crystal; symmetry; system; method; remark; result
NiSi2; Fm-3m; -; r2SCAN; -; mean density of states in a window of roughly ±0.4 eV centred on E_F 0.284 states/eV per atom
La2Rh3AlSi4; P-4m2; neutral Rh vacancy (5-fold site), supercell size: 30 atoms; r2SCAN; -; mean density of states in a window of roughly ±0.4 eV centred on E_F 0.464 states/eV per atom
Ca2Pt4Ga3Al; P-4m2; -; mBEEF; -; mean density of states in a window of roughly ±0.4 eV centred on E_F 0.397 states/eV per atom
L12 Ni3Fe; Pm-3m; Fe-site Re, 1-in-8 replacement; HSE06; -; "mean density of states in a window of roughly ±0.4 eV centred on E_F 0.223 states/eV per atom; spin polarization P close to the Fermi level -5.94 %; cell spin magnetic moment 47.58 μB; maximum site-projected spin moment 3.577 μB"
Nb2V3Fe; P6_3/mmc; -; OFR2; -; mean density of states in a window of roughly ±0.4 eV centred on E_F 1.012 states/eV per atom
Ca2Cu4GaSi3; P-4m2; neutral Si vacancy (4-fold site), supercell size: 30 atoms; r2SCAN; -; mean density of states in a window of roughly ±0.4 eV centred on E_F 0.405 states/eV per atom
NiCu; P6_3/mmc; -; r2SCAN; -; mean density of states in a window of roughly ±0.4 eV centred on E_F 1.065 states/eV per atom
ordered ScHf0.5Zr2Ti0.5; P4/mmm; -; r2SCAN+D3(BJ)-ATM; -; mean density of states in a window of roughly ±0.4 eV centred on E_F 1.385 states/eV per atom
Nb2Ni2GeSi; P4mm; -; HSE06; -; mean density of states in a window of roughly ±0.4 eV centred on E_F 0.557 states/eV per atom
ordered Hf0.625Zr0.375N; P2/m; N-site C (site 1 of 4), x_C = 12.5%; LAK; -; mean density of states in a window of roughly ±0.4 eV centred on E_F 0.262 states/eV per atom
gamma-Ni; -; substitutional Mg, 1-in-27 replacement; LDA; -; "mean density of states in a window of roughly ±0.4 eV centred on E_F 1.575 states/eV per atom; spin polarization P close to the Fermi level -55.41 %; cell spin magnetic moment 14.85 μB; maximum site-projected spin moment 0.615 μB"
Mo5Cr3N8; P3m1; N-site S (site 7 of 8), x_S = 4.17%; r2SCAN; -; mean density of states in a window of roughly ±0.4 eV centred on E_F 0.537 states/eV per atom
Sc2Pd9Te; P4/mmm; Pd-site Pt (site 4 of 4), x_Pt = 5.56%; PBEsol; doubtful; mean density of states in a window of roughly ±0.4 eV centred on E_F 0.600 states/eV per atom
HfRh4Zn2Si; P4/mmm; Si-site Sb, 1-in-4 replacement; r2SCAN+SOC; -; mean density of states in a window of roughly ±0.4 eV centred on E_F 0.267 states/eV per atom
A15 V3Si; Pm-3n; Cr substituting for V, 16.7% Cr; MN12-SX; -; mean density of states in a window of roughly ±0.4 eV centred on E_F 0.686 states/eV per atom
NiCuZnAl; P4mm; neutral Zn vacancy, supercell size: 32 atoms; HSE12; -; mean density of states in a window of roughly ±0.4 eV centred on E_F 0.240 states/eV per atom